PBEsol gives a (110)-oriented surface of Fe2Co3Ga intermetallic (#123) (8.0 Å film) a surface formation energy of 2.27 J/m^2.
PBEsol gives the InGaAsBi (11-20) surface (#160) (11.0 Å film) a surface formation energy of 0.46 J/m^2.
PBE gives the alpha-PbO2-type GeO2 (010) surface (8.1 Å film) a surface formation energy of 1.20 J/m^2.
SevenNet-l3i5 (machine-learned potential) predicts that a (11-20)-oriented surface of ScAlO3 (scandium aluminum oxide) (#161) (10.2 Å film) has a surface formation energy of 1.44 J/m^2.
PBE gives the D022 TaAl3 (100) surface (3.9 Å film) a surface formation energy of 2.00 J/m^2.
PET-MAD-S 1.6 (machine-learned potential) gives the CsReN2F2 (001) surface (#15) (12.2 Å film) a surface formation energy of 0.11 J/m^2.
PBE gives the Bi2O2S (101) surface (#139) (3.7 Å film) a surface formation energy of 0.25 J/m^2.
PBEsol predicts that the η-AuSn4 (001) surface (#68) (13.0 Å film) has a surface formation energy of 0.61 J/m^2.
PBEsol gives a (110)-oriented surface of PtGa4 intermetallic (#68) (10.1 Å film) a surface formation energy of 0.81 J/m^2.
PBE gives the C3Si (11-20) surface (#160) (5.7 Å film) a surface formation energy of 1.06 J/m^2.
PET-OMat-S+D3(BJ) (machine-learned potential) predicts that the BeCdSSe (11-20) surface (#160) (7.7 Å film) has a surface formation energy of 0.50 J/m^2.
PBE predicts that the (010) surface of GaAl2PAs2 (Imm2) (18.0 Å film) has a surface formation energy of 0.74 J/m^2.
LDA predicts that the MnSeO3 (100) surface (#62) (9.0 Å film) (remark: not the ground state; doubtful: it includes the strain energy of another functional's geometry) has a surface formation energy of 0.71 J/m^2.
PET-OMat-S (machine-learned potential) predicts that a (010)-oriented surface of ScAlN2 (scandium aluminum nitride) (#33) (13.7 Å film) has a surface formation energy of 1.66 J/m^2.
PBEsol predicts that a (100)-oriented surface of CdHgZnTe3 (cadmium mercury zinc telluride) (#44) (6.7 Å film) has a surface formation energy of 0.28 J/m^2.
In experiments on Sn (phase not stated), the mean surface energy is 0.685 J/m² (at high temperature, zero creep). LDA (VWN) gives the bct Sn (100) surface (#139) (6.0 Å film) (remark: doubtful: it includes the strain energy of another functional's geometry) a surface formation energy of 0.53 J/m^2.